Calculated properties

NbWTe4, freestanding sheet, strained +1% along both in-plane axes | PBEsol | work function Φ 5.03 eV
GeSb2S4, freestanding sheet, in the GeSb2Se4 lattice | PBE+D2 (remark: doubtful) | work function Φ 5.29 eV
VHfSe2Te2, freestanding sheet | PBE (remark: doubtful) | work function Φ 5.16 eV
niobium(IV) sulfide (NbS2), freestanding sheet, in the MoS2 lattice | PBE | work function Φ 5.36 eV
AlPd5I2, freestanding sheet, uniaxially strained in-plane by -1.5%, normal to a shortest lattice vector | PBE | work function Φ 4.31 eV
SnHfSe2Te2, freestanding sheet, strained -0.5% along both in-plane axes | PBEsol (remark: doubtful) | work function Φ 5.29 eV
GeIn2Te4, freestanding sheet, strained +1.5% along both in-plane axes | PBEsol | work function Φ 5.23 eV
carbon (C), freestanding sheet | optB86b-vdW (remark: doubtful) | work function Φ 4.36 eV
SnNbS4, freestanding sheet | LDA | work function Φ 5.80 eV
TiSn2S3Se3, sheet, +0.5% uniaxial strain along a shortest lattice vector | PBEsol (remark: doubtful) | work function Φ 5.95 eV
ReMoS4, freestanding sheet | LDA | work function Φ 4.74 eV
MoReSe3S, sheet, +2.4% uniaxial strain along a shortest lattice vector | LDA | work function Φ 4.45 eV
SnCdS3, freestanding sheet, strained -0.75% along both in-plane axes | PBEsol (remark: doubtful) | work function Φ 6.59 eV
NbSSe, freestanding sheet, strained +1% along both in-plane axes | PBE (remark: doubtful) | work function Φ 5.67 eV
tantalum(IV) telluride (TaTe2), freestanding sheet | PBE | work function Φ 4.90 eV
H2FeO2, freestanding sheet, strained -0.5% along both in-plane axes | LDA | work function Φ 1.43 eV
Cr3Te4, freestanding sheet | LDA | work function Φ 5.13 eV
SnWS2Se2, freestanding sheet | PBEsol | work function Φ 5.39 eV
Ge3S2Se4, freestanding sheet | PBEsol (remark: doubtful) | work function Φ 5.87 eV
NbOSe, freestanding sheet | PBEsol (remark: doubtful) | work function Φ 5.34 eV
WVS4, sheet | PBEsol | work function Φ 5.88 eV
ZrSeTe, freestanding sheet | PBEsol | work function Φ 4.97 eV
NbLuSe4, freestanding sheet, uniaxially strained in-plane by +1.5%, normal to a shortest lattice vector, remaining dimensions unchanged | PBE | work function Φ 5.72 eV
WNbSe3S, freestanding sheet | PBE | work function Φ 5.43 eV
TiWNbS6, freestanding sheet | r2SCAN | work function Φ 6.05 eV
TiZrSe3Te, freestanding sheet | PBEsol (remark: doubtful) | work function Φ 5.11 eV
ReWTe4, freestanding sheet | LDA | work function Φ 4.69 eV
BiCoSbTe4, freestanding sheet | PBEsol (remark: doubtful) | work function Φ 4.06 eV
TiZrMoS6, freestanding sheet | r2SCAN | work function Φ 5.93 eV
ReMoSe4, freestanding sheet, in the MoReS4 lattice | PBEsol | work function Φ 4.22 eV
moly disulfide (MoS2), freestanding sheet | PBE | work function Φ 5.78 eV
MoTaSeTe3, freestanding sheet | rev-vdW-DF2 (remark: doubtful) | work function Φ 4.96 eV